DFT results

At the r²SCAN level, N_O in amorphous In-Ga-Zn-O (In:Ga:Zn = 2:1:2) (charge +1, as N bonded to an O, with O bonded to Ga at 1.92 Å, Zn at 2.01 Å, and N bonded to Zn at 1.98 Å, In at 2.13 Å, In at 2.24 Å) (remark: a learned potential made the glass) shows an interatomic distance of the O–N bond of 1.510 Å, an ω_max of the defect (harmonic, host fixed) of 813 1/cm, a Bader charge q_Bader of that O of -0.91 e and a Bader charge q_Bader of that N of -0.87 e.
At the RPBE//rev-vdW-DF2 level, the H-transfer step from adsorbed SiHCl₂ to the Mo(110) surface, SiHCl₂* → SiCl₂* + H* (remark: further bonds break past the saddle) shows an activation energy (Ea) relative to the adsorbed reactant state of 0.12 eV.
At the r2SCAN + a Boltzmann size-effect model level, half-Heusler SnCuMg (single-crystalline, (110) top surface, I ∥ [11̄0], specularity parameter p = 0 at all surfaces) (remark: not checked against measurements; its bulk resistivity comes from a calculation that missed its lab check) shows a square-wire resistivity at 295 K and 5 nm linewidth of 28.3 μΩ·cm, a square-wire resistivity at 295 K and 10 nm linewidth of 16.8 μΩ·cm and a square-wire resistivity at 295 K and 20 nm linewidth of 11.1 μΩ·cm.
At the PBEsol (partly with r2SCAN force constants) + T-matrix and Boltzmann transport level, phosphorus incorporated on the oxygen sublattice in bixbyite indium oxide [#206] (1E20 defects/cm3 of charge +1, P relaxes away from the ideal site, phonon scattering by carriers not included) (remark: the same calculation in r2SCAN missed its lab check on dopants that give free carriers; the defect's scattering is probably a little low) shows a κL reduction at 300 K of 26 % and an increase in thermal resistivity at 300 K of 27 m K/kW.
At the r²SCAN level, the Σ33 (118)[11̄0] STGB in FCC Al (remark: not checked against measurements) shows a separation energy per unit area with respect to the crystal's relaxed free surfaces of 1.60 J m-2 and an energy per unit area to cleave the defect-free crystal along the boundary planes of 2.22 J m-2.
According to harmonic transition-state theory on optB88-vdW//rev-vdW-DF2, the reaction CCCC* → CCC* + C* on Si-terminated C54-TiSi2(111) (remark: the same calculation in rev-vdW-DF2 missed its lab check on barriers; the surface itself rearranges) has a log10 of the forward rate constant in s⁻¹ at 200 °C of 1.1, a log10 of the forward rate constant in s⁻¹ at 300 °C of 3.2, a log10 of the forward rate constant in s⁻¹ at 400 °C of 4.8 and a log10 kb (s⁻¹ per site, unit coverages) at 300 °C of -1.1.
According to transition-state theory on r2SCAN+rVV10, the reaction [C6H6N]* + Mo(NtBu)2(NMe2)2 → NMe2* + [C6H6N]Mo(NtBu)2(NMe2) (Mo(NtBu)2(NMe2)2 = bis(tert-butylimido)bis(dimethylamido)molybdenum) at a full inhibitor layer of aniline (bound by aniline + OH* → C6H6N* + H2O; 4.5 per nm²) on amorphous Al2O3 with 7.2 OH per nm² (1.11 nm² cell, gas at 10 Pa) (remark: not checked against measurements; a higher saddle may lie on the way; a surface atom is drawn up, over an unknown barrier; an inhibitor lifts off the surface, over an unknown barrier; crowded by its periodic images; from a constrained structure, not a true saddle; includes a rearrangement of the surface; one patch of a glass that a learned potential made; the slab has a lower form; the top may be a constrained point on the way into the layer; with estimated vibrations) has a log10 of the net rate per site in s⁻¹ at 150 °C, for this reaction in the absence of competing ones of -40.8, a log10 of the net rate per site in s⁻¹ at 250 °C, for this reaction in the absence of competing ones of -32.6 and a log10 of the net rate per site in s⁻¹ at 350 °C, for this reaction in the absence of competing ones of -27.5.
At the r2SCAN + Boltzmann transport level, O/Ru(101̄0) (hcp Ru) at 4.3 O atoms/nm² after random deposition and annealing (mean of 2 samples, cut with its top layer 0.78 Å above the next, 92 Å² surface cell) (remark: this method missed its lab check) shows a surface diffuseness 1 − p (0 = fully specular) of 0.832, a resistivity increase due to surface scattering times film thickness, per surface, for thick films, averaged over the direction of current flow of 5.63 μΩ cm nm, a Δρ·d per surface, thick-film limit, I ∥ [12̄10] of 7.42 μΩ cm nm and a Δρ·d per surface, thick-film limit, I ∥ [0001] of 3.84 μΩ cm nm.